Simulation summary

Task: estimate the LC-ωPBE-D3(BJ)/SMD//B3LYP-D4 result for the aqueous cleavage of the Si-H bond of SiH3-H by OH⁻ (3 further explicit waters, etchant at 1 mol/L, associative path) (remark: this method missed its lab check).
Answer: Gibbs energy barrier at 25 °C (largest rise from the reactants or any minimum reached first) 72.5 kJ/mol and log10 of the Eyring rate per bond in s⁻¹ (25 °C, 1 mol/L of etchant) 0.1

Q: What does DLPNO-CCSD(T)/CBS//B3LYP-D4 plus ωB97M-V/SMD solvation give for aqueous Si–Cl bond cleavage in SiCl<sub>3</sub>-Cl by H2O with the assistance of HF (1 M etchant plus 3 more explicit water molecules, associative channel, second alternative to the lowest channel identified) (remark: this method missed its lab check)?
A: The Gibbs energy barrier at 25 °C (largest rise from the reactants or any minimum reached first) is 65.6 kJ/mol.